Compound; Case; Theory; Remark; Eigenvalue of A(²⁹Si) closest to zero [MHz]; Median-magnitude eigenvalue of A(²⁹Si) [MHz]; Largest-magnitude principal component of A(²⁹Si) [MHz]
elemental silicon-I; Ga_Si-V_Si pair, charge 0, spin 1/2, about Cs symmetry, nucleus: Si with 4 Si at 2.36 Å, 3.83 Å from the atom with the most spin; HSE06; the isotropic part lacks core polarization; -20.5; -21.3; -33.7